We ran DFT-r2SCAN on open-framework silicon (Si24) (-0.5% biaxial strain in the (010) plane) and found that its lowest optical-branch frequency at the BZ center (negative for an imaginary mode) is 57.43 cm⁻¹.
When Zr2PdAu3 in P4mm is calculated with DFT-PBEsol, the E_form is -0.73 eV atom⁻¹.